compound & symmetry & case & functional & substitution energy E_sub [eV] \\
\hline
Rh4SiP & R-3m & C substituting for P, 1 in 4 & r2SCAN+D3(BJ)-ATM & 4.38 \\